Within hybrid DFT (HSE06), KAgSb2S4 (C2, No. 5) (remark: doubtful: it includes the strain energy of another functional's geometry) is found to have a mixing energy relative to KSbS2 and AgSbS2 in the C2/c structure of 26.61 meV/atom.